According to HSE, Mg2AgO6Br (space group R3, No. 146) (with the lattice vectors of Mg2AgO6I) has a calculated band-gap energy of 0.00 eV.
According to r²SCAN, MgPd4O8 (space group R-3m, No. 166) (sheared by +3.6% between the [11-20] and [1-100] axes) has a ΔE vs. the undeformed cell of -19.57 meV per atom and a shear stress component of -2.536 GPa.
At the r²SCAN level, W2SO5 (space group P4mm) (+3.6% shear strain between [001] and [110]) shows a calculated band-gap energy of 0.87 eV.
According to AM05, orthorhombic La2CuO4 (sheared by +1.5% between the [001] and [100] axes) has a DOS within ~0.4 eV of EF of 0.167 states/eV per atom.
At the rMS-RPBEl level, MgIr2Ga2 (space group P4/mbm, No. 127) shows a heat of formation of -0.48 eV per atom.
At the PET-OMAD-S (machine-learned potential) level, Ga3Al3P4As2 (space group P3m1) shows an atomic volume of 21.1 Å3/atom.
At the DFT-LDA level, Li3VO4 (space group P2/c) (-3% uniaxial strain along [010]) shows an average electron effective mass of 3.03 m0.
According to DFT-LDA, HfFe2 (space group Fd-3m, No. 227) (magnetic configuration: parallel) has an atomic volume of 13.0 Å3/atom.